DFT results

| compound | case | method | remark | result |
|---|---|---|---|---|
| amine-functionalized monoclinic HfO2(001) bearing 3.8 bridging NH2 and 3.8 bridging OH groups per square nanometer | reaction N-H* + Ru(tmm)(CO)3 → N-Ru(CO)3(tmm·H)* (Ru(tmm)(CO)3 = tricarbonyl(trimethylenemethane)ruthenium), 1.06 nm² cell, gas at 10 Pa | transition-state theory on optB88-vdW//r²SCAN+rVV10 | r2SCAN+rVV10 missed its lab check on sticking probabilities; a lower, reacted state exists; the product can fall back, so it assumes a further step that takes 1 s; the slab has a lower form; with estimated vibrations | log₁₀ of the net reaction rate per surface site (s⁻¹) at 150 °C, side reactions ignored -13.6; log₁₀ of the net reaction rate per surface site (s⁻¹) at 250 °C, side reactions ignored -13.5; log₁₀ of the net reaction rate per surface site (s⁻¹) at 350 °C, side reactions ignored -13.4; log₁₀ of the net reaction rate per surface site (s⁻¹) at 450 °C, side reactions ignored -13.3 |
| clean (100) surface of TiN | reaction [C6H6N]* + NiCp2 → C5H5* + [C6H6N]Ni(C5H5) (NiCp2 = bis(cyclopentadienyl)nickel) at a full inhibitor layer of aniline (bound by aniline → C6H6N* + ½ H2; 4.5 per nm²), 1.78 nm² cell, gas at 10 Pa | transition-state theory on r²SCAN+rVV10 | not checked against measurements; a structure isn't fully relaxed; from a constrained structure, not a true saddle; its electronic state is in doubt; the final products' energy is unknown; with estimated vibrations | log₁₀ of the net reaction rate per surface site (s⁻¹) at 150 °C, side reactions ignored -46.2; log₁₀ of the net reaction rate per surface site (s⁻¹) at 250 °C, side reactions ignored -37.4; log₁₀ of the net reaction rate per surface site (s⁻¹) at 350 °C, side reactions ignored -31.3 |
| bare (110) face of tungsten | reaction Mo(C6H6)2 → C12H11Mo* + H* (by C-H scission) at a full inhibitor layer of aniline (bound by aniline → C6H6N* + ½ H2; 2.7 per nm²), less one molecule per cell,, 1.48 nm² cell, gas at 10 Pa | transition-state theory on optB88-vdW//r²SCAN+rVV10 | not checked against measurements; a by-product's leaving isn't counted; a spectator ligand has slipped on or left its metal; a structure isn't fully relaxed; an unconfirmed saddle; other bonds change too; with estimated vibrations | log₁₀ of the net reaction rate per surface site (s⁻¹) at 150 °C, side reactions ignored 4.2; log₁₀ of the net reaction rate per surface site (s⁻¹) at 250 °C, side reactions ignored 4.2; log₁₀ of the net reaction rate per surface site (s⁻¹) at 350 °C, side reactions ignored 4.1 |
| bare (100) face of copper | reaction Ru(tmm)(CO)3 → Ru(tmm)(CO)2* + CO* (Ru(tmm)(CO)3 = tricarbonyl(trimethylenemethane)ruthenium) at a full inhibitor layer of butanethiol (bound by BuSH → C4H9S* + ½ H2; 5.9 per nm²), 1.01 nm² cell, gas at 10 Pa | transition-state theory on rev-vdW-DF2//r²SCAN+rVV10 | not checked against measurements; a higher saddle may lie on the way; a product has no bond to the surface, and might desorb; a surface atom is drawn up, over an unknown barrier; an unconfirmed saddle; the product can fall back, so it assumes a further step that takes 1 s; with estimated vibrations | log₁₀ of the net reaction rate per surface site (s⁻¹) at 150 °C, side reactions ignored -38.4; log₁₀ of the net reaction rate per surface site (s⁻¹) at 250 °C, side reactions ignored -33.6; log₁₀ of the net reaction rate per surface site (s⁻¹) at 350 °C, side reactions ignored -30.2 |
| amorphous SiO2 with 4.1 OH per nm² | reaction O-[C3H9Si]* + AlH3(NMe3) → O-AlH2(NMe3)* + [C3H9Si]H (AlH3(NMe3) = trihydrido(trimethylamine)aluminium) at a full inhibitor layer of (dimethylamino)trimethylsilane (bound by SiMe3(NMe2) + H* → SiC3H9* + C2H7N; 2.8 per nm²), 1.45 nm² cell, gas at 10 Pa | transition-state theory on rev-vdW-DF2//r²SCAN+rVV10 | not checked against measurements; one patch of a glass that a learned potential made; the slab has a lower form; with estimated vibrations | log₁₀ of the net reaction rate per surface site (s⁻¹) at 150 °C, side reactions ignored -10.1; log₁₀ of the net reaction rate per surface site (s⁻¹) at 250 °C, side reactions ignored -8.3; log₁₀ of the net reaction rate per surface site (s⁻¹) at 350 °C, side reactions ignored -7.1 |
| bare (0001) face of ruthenium | reaction Ru(acac)2(CO)2 → Ru(acac)2(CO)* + CO* (Ru(acac)2(CO)2 = bis(acetylacetonato)dicarbonylruthenium) at a full inhibitor layer of bis(dimethylamino)dimethylsilane (bound by SiMe2(NMe2)2 → SiC6H17N2* + ½ H2; 1.9 per nm²), less one molecule per cell,, 1.57 nm² cell, gas at 10 Pa | transition-state theory on r²SCAN+rVV10 | not checked against measurements; the product can fall back, so it assumes a further step that takes 1 s; with estimated vibrations | log₁₀ of the net reaction rate per surface site (s⁻¹) at 150 °C, side reactions ignored 4.0; log₁₀ of the net reaction rate per surface site (s⁻¹) at 250 °C, side reactions ignored 3.7; log₁₀ of the net reaction rate per surface site (s⁻¹) at 350 °C, side reactions ignored 3.4 |
| amorphous MoO3 with 4.1 OH per nm² (a model of molybdenum's native oxide), carrying the product of O-H* + Ru(EtCp)(dmpd) → O-Ru(EtCp)* + Hdmpd | reaction Ru(EtCp)* + H2 → RuH* + EtCpH, 1.46 nm² cell, gas at 10 Pa | transition-state theory on r²SCAN+rVV10 | not checked against measurements; from a constrained structure, not a true saddle; one patch of a glass that a learned potential made; the precursor's own reaction is doubtful; with estimated vibrations | log₁₀ of the net reaction rate per surface site (s⁻¹) at 150 °C, side reactions ignored -21.4; log₁₀ of the net reaction rate per surface site (s⁻¹) at 250 °C, side reactions ignored -15.9; log₁₀ of the net reaction rate per surface site (s⁻¹) at 350 °C, side reactions ignored -12.1; log₁₀ of the net reaction rate per surface site (s⁻¹) at 450 °C, side reactions ignored -9.4 |
| a-Al2O3 with an OH site density of 7.2 sites/nm² | reaction O-[C10H23Si]* + MoO2Cl2 → O-MoOCl2(O[C10H23Si])* at a full inhibitor layer of (dimethylamino)dimethyl(octyl)silane (bound by SiMe2(nOct)(NMe2) + H* → SiC10H23* + C2H7N; 2.7 per nm²), 1.11 nm² cell, gas at 10 Pa | transition-state theory on optB88-vdW//r²SCAN+rVV10 | not checked against measurements; an unconfirmed saddle; one patch of a glass that a learned potential made; the product can fall back, so it assumes a further step that takes 1 s; the slab has a lower form; with estimated vibrations | log₁₀ of the net reaction rate per surface site (s⁻¹) at 250 °C, side reactions ignored -8.6; log₁₀ of the net reaction rate per surface site (s⁻¹) at 400 °C, side reactions ignored -8.7; log₁₀ of the net reaction rate per surface site (s⁻¹) at 550 °C, side reactions ignored -9.8 |